At the LAK level, scandium aluminum indium nitride (Sc4AlInN6) (C2/m, no. 12) (remark: doubtful: it includes the strain energy of another functional's geometry) shows a Sc2InN3–Sc2AlN3 mixing energy (P-3m1 endmembers as reference) of 31.84 meV per atom.